{"compound": "tetragonal Co4Ni16OsPt19 intermetallic", "space_group": "No. 87", "system": "(121) slab, slab: large", "method": "r2SCAN meta-GGA", "E_ads(N) from r2SCAN [eV]": -0.90, "E_ads(O) from r2SCAN [eV]": -0.26, "r2SCAN-calculated ΔΔE_ads(N − O) [eV]": -0.65}
{"compound": "tetragonal OsIr intermetallic", "space_group": "No. 123", "system": "(103) slab, slab: large", "method": "r2SCAN meta-GGA", "E_ads(N) from r2SCAN [eV]": -1.27, "E_ads(O) from r2SCAN [eV]": -0.55, "r2SCAN-calculated ΔΔE_ads(N − O) [eV]": -0.72}